Crystal  Case  Theory  Remark  Cl 2p3/2 core ionization energy (relative to the vacuum level of the surface with no adsorbate, calibrated using one experimental peak) [eV]
OH-terminated α-cristobalite SiO2(101) bearing 4.9 single Si–OH groups per square nanometer  Cl atom (in Cl3H2HfO2Y; bonded to Hf; accepting an H bond from O; one of 3 alike) of the adsorbed product of the step Y-O-H* + HfCl4 → Y-O-HfCl3* + HCl (earlier: YCp3 binds at O-H and loses Cp as CpH, then H2O replaces the grafted group's Cp with OH, releasing CpH (twice)), coverage 0.61 per nm²  PBEsol ΔSCF on r2SCAN+rVV10 geometries  its lab check passed, but had no case like this; one OH had gained or lost an atom beforehand, which the equation doesn't show; the product may have lower forms  205.37
Si(100)-p(2×2) (clean, buckled dimers)  Cl atom (bonded to Si of the surface) of reacted SiH3Cl (split into SiH3 (on Si) and Cl (on Si)), coverage 0.85 per nm²  HSE06 ΔSCF on r2SCAN+rVV10 geometries  its lab check passed, but had no case like this; other products may be lower  203.96